DFT results

baddeleyite-type HfO2, Al_Hf–Ti_Hf pair, charge 0, spin 1/2, about C1 symmetry, nucleus: Hf with 7 O at 2.04 to 2.26 Å, 3.65 Å from the atom with the most spin
functional: r2SCAN on HSE06 geometries
remark: a lower, rearranged state exists; the isotropic part lacks core polarization
isotropic hyperfine coupling constant of ¹⁷⁷Hf: -2.06 MHz
axial part (A∥ − A_iso)/2 of the ¹⁷⁷Hf hyperfine tensor: -0.05 MHz

ordered Hf0.5Zr0.5O2 (Pc), Al_Zr–Ta_Hf pair, polar orthorhombic phase, Hf and Zr in alternate (001) planes, charge +1, spin 1/2, about C1 symmetry, nucleus: Hf with 7 O at 2.01 to 2.32 Å, 2.32 Å from the atom with the most spin
functional: r2SCAN on HSE06 geometries
remark: hardly checked against measurements for such a metal; a lower, rearranged state exists; the isotropic part lacks core polarization
isotropic hyperfine coupling constant of ¹⁷⁷Hf: -10.7 MHz
axial part (A∥ − A_iso)/2 of the ¹⁷⁷Hf hyperfine tensor: -0.18 MHz

zircon-type HfSiO4, Ti_Hf–V_Si pair, charge -1, spin 1/2, about C2v symmetry, nucleus: Hf with 8 O at 2.10 to 2.26 Å, 4.78 Å from the atom with the most spin, mean of 2 alike
functional: r2SCAN on HSE06 geometries
remark: the isotropic part lacks core polarization
isotropic hyperfine coupling constant of ¹⁷⁷Hf: -0.72 MHz
axial part (A∥ − A_iso)/2 of the ¹⁷⁷Hf hyperfine tensor: -0.03 MHz